First-principles data

GGA-PBEsol gives CaSn3Se4 (Pm-3m) (remark: doubtful) an E_mix (ref. SnSe and CaSe, both Fm-3m) of -2.635 meV atom⁻¹.